Calculated properties

Formula & System & Method & Remark & Result \\
\hline
reaction IrO(Cp)* → Ir(Cp)* + O* on Ir(211) & - & r2SCAN+rVV10//rev-vdW-DF2 & this method puts whole depositions too far uphill & energy of reaction with all species adsorbed separately -0.88 eV \\
Mo(110) whose terrace holds 0.9 F atoms per nm² & etch step *MoF5 + *F → MoF6(g) (the Mo is an adatom, and takes F from the terrace), periodic surface cell, 1.12 nm² in area & RPBE//r2SCAN+rVV10 & not checked against measurements; the initial surface has a lower form & reaction energy to the separated products 2.65 eV; reaction energy to the adsorbed product in its lowest form found 1.24 eV \\
H-transfer step from adsorbed CH₃CO to the Ru(0001) surface, CH₃CO* → CH₂CO* + H* & - & rev-vdW-DF2 & not checked against measurements & energy of reaction with all species adsorbed separately -0.22 eV \\
non-crystalline SiO₂ & reaction Si-O + NH3 → Si-NH2 + H-O of one molecule with one Si-O bond, site selected as typical, Si–O distance 1.63 Å, first shell of 4 O for the attacked Si and 2 Si for the leaving O, Si–O–Si = 126° & r2SCAN+rVV10 & this method missed its lab check on reaction energies; a learned potential made the glass & E(product) − E(empty glass) − E(free molecule) 1.04 eV \\
otherwise saturated H/Si(001)-(2×1) surface & reaction SnCl2(g) → SnCl2* (addition to dangling bonds; the Sn atom bridges the two sites) at the two atoms of one dimer (bare Si and bare Si), simulation box cross-sectional area: 2.36 nm2 & HSE06-D3(BJ)//r2SCAN+rVV10 with a ωB97M-V cluster correction & not checked against measurements & reaction energy relative to the separated reactants -1.40 eV \\
splitting of SiH₃SiH₂SiH₂* into SiH₂SiH₂* and SiH₃* on the Mo₅Si₃(110) surface with silicon as the outermost layer & - & r2SCAN+rVV10//rev-vdW-DF2 & not checked against measurements; a bond is so stretched that an adsorbate may be little more than its pieces & energy of reaction with all species adsorbed separately -1.02 eV \\
H-transfer step from adsorbed CH₃NHC to the W(110) surface, CH₃NHC* → CH₃NC* + H* & - & r2SCAN+rVV10//rev-vdW-DF2 & not checked against measurements & energy of reaction with all species adsorbed separately -0.82 eV \\
F-transfer step from adsorbed BF₃ to the Rh(211) surface, BF₃* → BF₂* + F* & - & RPBE//rev-vdW-DF2 & not checked against measurements & energy of reaction with all species adsorbed separately 0.59 eV \\
a-HfO₂ (6.7 OH/nm²) & reaction [C2H5S]* + HfCp(NMe2)3 → NMe2* + [C2H5S]Hf(C5H5)(NMe2)2 (HfCp(NMe2)3 = (cyclopentadienyl)tris(dimethylamido)hafnium) at a full inhibitor layer of ethanethiol (bound by EtSH + OH* → C2H5S* + H2O; 3.3 per nm²), 1.19 nm² of surface per supercell & r2SCAN+rVV10 & not checked against measurements; one patch of a glass that a learned potential made; the separated products may be too high & reaction energy from the separated reactants to the separated products 0.00 eV \\